Task: estimate the r2SCAN result for Sc2IrGa [P4/mmm, No. 123].
Answer: electrons per atom (filled shells, Sc 3d) 1.9, band centre from the Fermi level (filled shells, Sc 3d) -2.41 eV, electrons per atom (filled shells, Ir 5d) 8.0, band centre from the Fermi level (filled shells, Ir 5d) -2.91 eV, electrons per atom (filled shells, Ga 4s) 1.2 and band centre from the Fermi level (filled shells, Ga 4s) -6.90 eV

Q: What does r2SCAN+rVV10 give for CsTl2ZrBr8 [P2/m, No. 10]?
A: The electrons per atom (filled shells, Cs 5p) is 6.0, the band centre from the Fermi level (filled shells, Cs 5p) is -7.64 eV, the electrons per atom (filled shells, Tl 6s) is 2.0, the band centre from the Fermi level (filled shells, Tl 6s) is -3.96 eV, the electrons per atom (filled shells, Tl 6p) is 0.8 and the electrons per atom (filled shells, Zr 4d) is 2.5.

Task: estimate the r2SCAN+rVV10 result for Cs2LiAmAt6 [Fm-3m].
Answer: electrons per atom (filled shells, Cs 5p) 6.0, band centre from the valence band top (filled shells, Cs 5p) -8.19 eV, electrons per atom (filled shells, Am 6d) 2.0, band centre from the valence band top (filled shells, Am 6d) -3.41 eV, electrons per atom (filled shells, Am 5f) 6.4 and band centre from the valence band top (filled shells, Am 5f) -0.95 eV

Q: What does r2SCAN give for Ca2AsPO7 [Cm, No. 8]?
A: The electrons per atom (filled shells, O 2p) is 5.1 and the band centre from the valence band top (filled shells, O 2p) is -2.32 eV.

Task: estimate the r2SCAN result for TaVFe4 [F-43m, No. 216].
Answer: electrons per atom (filled shells, Ta 5d) 4.1, band centre from the Fermi level (filled shells, Ta 5d) -2.78 eV, electrons per atom (filled shells, V 3d) 3.8, band centre from the Fermi level (filled shells, V 3d) -2.11 eV, electrons per atom (filled shells, Fe 3d) 6.8 and band centre from the Fermi level (filled shells, Fe 3d) -2.68 eV

Q: What does r2SCAN give for TiWMoCr [F-43m, No. 216]?
A: The electrons per atom (filled shells, Ti 3d) is 2.8, the band centre from the Fermi level (filled shells, Ti 3d) is -1.74 eV, the electrons per atom (filled shells, W 5d) is 4.9, the band centre from the Fermi level (filled shells, W 5d) is -2.47 eV, the electrons per atom (filled shells, Mo 4d) is 5.4 and the band centre from the Fermi level (filled shells, Mo 4d) is -2.26 eV.

Task: estimate the r2SCAN result for Sc3PtAuIn3 [P-6, No. 174].
Answer: electrons per atom (filled shells, Sc 3d) 1.8, band centre from the Fermi level (filled shells, Sc 3d) -2.25 eV, electrons per atom (filled shells, Pt 5d) 8.9, band centre from the Fermi level (filled shells, Pt 5d) -3.92 eV, electrons per atom (filled shells, Au 5d) 9.6 and band centre from the Fermi level (filled shells, Au 5d) -5.32 eV

Task: estimate the r2SCAN result for KCuP2O6 [C2/c, No. 15].
Answer: electrons per atom (filled shells, O 2p) 4.9 and band centre from the valence band top (filled shells, O 2p) -4.93 eV

Q: What does r2SCAN+rVV10 give for Ba2Ge2Bi [Cmmm, No. 65]?
A: The electrons per atom (filled shells, Ba 5p) is 6.0, the band centre from the Fermi level (filled shells, Ba 5p) is -13.75 eV, the electrons per atom (filled shells, Ge 4s) is 1.6, the band centre from the Fermi level (filled shells, Ge 4s) is -8.18 eV, the electrons per atom (filled shells, Ge 4p) is 3.2 and the electrons per atom (filled shells, Bi 6s) is 1.8.

Task: estimate the r2SCAN+rVV10 result for Tl2YInI6 [R3, No. 146].
Answer: electrons per atom (filled shells, In 5p) 1.0, electrons per atom (filled shells, I 5p) 5.3 and band centre from the valence band top (filled shells, I 5p) -2.05 eV

Task: estimate the r2SCAN+rVV10 result for ordered PtTe0.5Se0.5 [R3m, No. 160].
Answer: electrons per atom (filled shells, Pt 5d) 8.8, band centre from the Fermi level (filled shells, Pt 5d) -3.43 eV, electrons per atom (filled shells, Te 5s) 1.9, band centre from the Fermi level (filled shells, Te 5s) -11.70 eV, electrons per atom (filled shells, Te 5p) 4.0 and band centre from the Fermi level (filled shells, Te 5p) -3.65 eV

Task: estimate the r2SCAN+U result for sodium tetrafluoroferrate(III) (NaFeF4) [P21/c, No. 14].
Answer: electrons per atom (filled shells, Fe 3d) 5.5, band centre from the valence band top (filled shells, Fe 3d) -5.04 eV, electrons per atom (filled shells, F 2p) 5.7 and band centre from the valence band top (filled shells, F 2p) -2.11 eV

Task: estimate the r2SCAN+rVV10 result for NaBi2USe6 [R3].
Answer: electrons per atom (filled shells, Se 4p) 4.5 and band centre from the valence band top (filled shells, Se 4p) -1.85 eV

Q: What does r2SCAN give for KInMo2O8 [Pnma, No. 62]?
A: The electrons per atom (filled shells, Mo 4d) is 3.4, the band centre from the valence band top (filled shells, Mo 4d) is -3.42 eV, the electrons per atom (filled shells, O 2p) is 4.8 and the band centre from the valence band top (filled shells, O 2p) is -1.75 eV.

Task: estimate the r2SCAN result for Sc6NiTe2 [P-62m, No. 189].
Answer: electrons per atom (filled shells, Sc 3d) 2.0, band centre from the Fermi level (filled shells, Sc 3d) -1.43 eV, electrons per atom (filled shells, Ni 3d) 8.8, band centre from the Fermi level (filled shells, Ni 3d) -2.29 eV, electrons per atom (filled shells, Te 5s) 1.7 and band centre from the Fermi level (filled shells, Te 5s) -12.78 eV

Task: estimate the r2SCAN result for Ni2IrZn4 [I4/mmm, No. 139].
Answer: electrons per atom (filled shells, Ni 3d) 9.1, band centre from the Fermi level (filled shells, Ni 3d) -1.54 eV, electrons per atom (filled shells, Ir 5d) 8.6, band centre from the Fermi level (filled shells, Ir 5d) -3.00 eV, electrons per atom (filled shells, Zn 3d) 10 and band centre from the Fermi level (filled shells, Zn 3d) -7.29 eV

Task: estimate the r2SCAN+U result for barium manganese tetrafluoride (BaMnF4) [Cmc21, No. 36].
Answer: electrons per atom (filled shells, Ba 5p) 5.9, band centre from the valence band top (filled shells, Ba 5p) -11.13 eV, electrons per atom (filled shells, Mn 3d) 5.2, band centre from the valence band top (filled shells, Mn 3d) -1.65 eV, electrons per atom (filled shells, F 2p) 5.8 and band centre from the valence band top (filled shells, F 2p) -3.99 eV

Task: estimate the r2SCAN result for RbAgMoO4 [P21/m].
Answer: electrons per atom (filled shells, O 2p) 4.8 and band centre from the valence band top (filled shells, O 2p) -2.85 eV

Q: What does r2SCAN+rVV10 give for Mg3CdI8 [R-3m]?
A: The electrons per atom (filled shells, Cd 4d) is 10, the band centre from the valence band top (filled shells, Cd 4d) is -7.64 eV, the electrons per atom (filled shells, I 5p) is 5.6 and the band centre from the valence band top (filled shells, I 5p) is -1.48 eV.

Task: estimate the r2SCAN result for LaIrSi [P213, No. 198].
Answer: electrons per atom (filled shells, Si 3p) 2.8 and band centre from the Fermi level (filled shells, Si 3p) -3.22 eV

Task: estimate the r2SCAN+rVV10 result for Sn2TeAt2 [R-3m, No. 166].
Answer: electrons per atom (filled shells, Sn 5s) 1.9, band centre from the valence band top (filled shells, Sn 5s) -6.31 eV, electrons per atom (filled shells, Sn 5p) 1.9, electrons per atom (filled shells, Te 5s) 1.8, band centre from the valence band top (filled shells, Te 5s) -11.45 eV and electrons per atom (filled shells, Te 5p) 4.4

Q: What does r2SCAN give for La8RuZn2 [C2/m, No. 12]?
A: The electrons per atom (filled shells, Zn 3d) is 9.9 and the band centre from the Fermi level (filled shells, Zn 3d) is -7.08 eV.

Task: estimate the r2SCAN+U result for GaVO2 [C2/m].
Answer: electrons per atom (filled shells, O 2p) 5.0 and band centre from the Fermi level (filled shells, O 2p) -5.30 eV

Q: What does r2SCAN give for Zr3Fe4Ge2 [P-62m, No. 189]?
A: The electrons per atom (filled shells, Ge 4p) is 3.2 and the band centre from the Fermi level (filled shells, Ge 4p) is -3.06 eV.

Q: What does r2SCAN give for DyRuB2 [Pnma, No. 62]?
A: The electrons per atom (filled shells, Dy 5d) is 2.1, the band centre from the Fermi level (filled shells, Dy 5d) is -2.86 eV, the electrons per atom (filled shells, Ru 4d) is 7.1, the band centre from the Fermi level (filled shells, Ru 4d) is -2.79 eV, the electrons per atom (filled shells, B 2p) is 2.4 and the band centre from the Fermi level (filled shells, B 2p) is -3.92 eV.

Q: What does r2SCAN+rVV10 give for Cs2H2Te [C2/c, No. 15]?
A: The electrons per atom (filled shells, Te 5p) is 5.4 and the band centre from the valence band top (filled shells, Te 5p) is -0.28 eV.

Task: estimate the r2SCAN+rVV10 result for C8H22I6N2 [P-1, No. 2].
Answer: electrons per atom (filled shells, C 2p) 3.1, band centre from the valence band top (filled shells, C 2p) -4.56 eV, electrons per atom (filled shells, H 1s) 0.7, band centre from the valence band top (filled shells, H 1s) -5.48 eV, electrons per atom (filled shells, N 2p) 3.8 and band centre from the valence band top (filled shells, N 2p) -8.49 eV

Q: What does r2SCAN+rVV10 give for AuTeSe [P2/c]?
A: The electrons per atom (filled shells, Se 4p) is 4.4 and the band centre from the Fermi level (filled shells, Se 4p) is -3.72 eV.

Q: What does r2SCAN give for Co5Cu [Amm2]?
A: The electrons per atom (filled shells, Co 3d) is 7.8, the band centre from the Fermi level (filled shells, Co 3d) is -2.73 eV, the electrons per atom (filled shells, Cu 3d) is 9.7 and the band centre from the Fermi level (filled shells, Cu 3d) is -3.43 eV.

Task: estimate the r2SCAN result for Zr3Zn3C [Fd-3m, No. 227].
Answer: electrons per atom (filled shells, Zr 4d) 3.2, band centre from the Fermi level (filled shells, Zr 4d) -2.15 eV, electrons per atom (filled shells, Zn 3d) 9.9, band centre from the Fermi level (filled shells, Zn 3d) -7.32 eV, electrons per atom (filled shells, C 2p) 3.3 and band centre from the Fermi level (filled shells, C 2p) -3.24 eV

Task: estimate the r2SCAN result for La3Mg7Rh4 [C2/m].
Answer: electrons per atom (filled shells, La 5d) 2.5, band centre from the Fermi level (filled shells, La 5d) -2.19 eV, electrons per atom (filled shells, La 4f) 0.2, band centre from the Fermi level (filled shells, La 4f) -1.62 eV, electrons per atom (filled shells, Rh 4d) 8.7 and band centre from the Fermi level (filled shells, Rh 4d) -2.22 eV

Task: estimate the r2SCAN result for Sc6Cu2Zn [Immm, No. 71].
Answer: electrons per atom (filled shells, Sc 3d) 1.9, band centre from the Fermi level (filled shells, Sc 3d) -1.19 eV, electrons per atom (filled shells, Cu 3d) 9.7, band centre from the Fermi level (filled shells, Cu 3d) -3.65 eV, electrons per atom (filled shells, Zn 3d) 9.9 and band centre from the Fermi level (filled shells, Zn 3d) -7.00 eV